{"compound": "Pd3K2Se4", "space_group": "Fmmm", "system": "(110) surface plane, 8.2 Å film", "method": "HISS", "work function [eV]": 4.97}
{"compound": "Ni2B", "space_group": "Fm-3m", "system": "neutral Ni vacancy, 24-atom cell, B-rich", "method": "DFT-PBEsol", "formation energy [eV]": 1.39}
{"compound": "GaY3N", "space_group": "Cmcm", "method": "DFT-r2SCAN", "density of states within about 0.4 eV of the Fermi level [states/eV per atom]": 0.630}
{"compound": "Sb3Se4", "space_group": "R-3m", "system": "Br substituting for Se (3-fold site), 1 in 16", "method": "DFT (LDA)", "density of states within about 0.4 eV of the Fermi level [states/eV per atom]": 0.424}